Computed values

monoclinic HfO₂(-111), initially bare, with O replaced by 2 Cl at 0.8 per nm², recoil ejection of HfCl2 from the surface, one trajectory at a recoil energy of 17.1 eV, collective outward-normal kick to HfCl₂ including bridging ligands, 5 Hf-O and 3 Cl-Hf surface bonds, Hf 1.77 Å below the highest atom, 1.31 nm² cell, 0 K, departing species defined as the kicked atoms and any ligands hanging on them, excluding any that split off / r²SCAN molecular dynamics (remark: may be off, as the trajectory didn't conserve energy well) / force pulling the departing fragment back (at 167.02 fs): 3.02 eV/Å / force pulling the departing fragment back (at 238.08 fs): 1.38 eV/Å / force pulling the departing fragment back (at 337.06 fs): 0.40 eV/Å / force pulling the departing fragment back (at 457.06 fs): -0.64 eV/Å